First-principles data

When 1T-cobalt ditelluride is calculated with hybrid DFT (HSE06) (remark: doubtful), the mean Fermi velocity is 8.168 10⁵ m/s.

We ran LAK on VPt3 intermetallic in Pm-3m, no. 221 (-1% strain applied along the [111] axis) (remark: doubtful) and found that its mean Fermi velocity is 3.145 10⁵ m/s.

When the cesium iridium sulfide CsIrS2 in R-3m, no. 166 is calculated with DFT-PBEsol, the mean Fermi velocity is 2.835 10⁵ m/s.

When HfZr2Al in P4/mmm is calculated with optPBE-vdW (remark: doubtful), the mean Fermi velocity is 2.837 10⁵ m/s.